Simulation summary

Compound & Case & Functional & Remark & log10 θ$_{mol}$,eq (fractional, non-reactive) at 250 °C \\
\hline
a-SiO$_2$ with a surface OH coverage of 4.1 per nm² & SiH3(NSi2H6) adsorbed, 1.45 nm² slab cell, gas phase at 10 Pa & transition-state theory on optB88-vdW//r2SCAN+rVV10 & not checked against measurements; one patch of a glass that a learned potential made; the slab has a lower form & -5.0 \\